## In8P7Sb in P-4m2
r²SCAN results
formation energy per atom: -0.34 eV atom⁻¹

## mercury(II) tungstate in Cmcm
HSE results
ρ: 9.207 g/cm^3
average distance from each atom to its closest neighbor: 1.973 Å
length of lattice vector a: 3.763 Å
b-axis lattice constant: 15.78 Å
c: 5.450 Å
closest interatomic contact involving tungsten: 1.881 Å
expt.: HgWO4 (monoclinic, C2/c): density = 9.212 g/cm³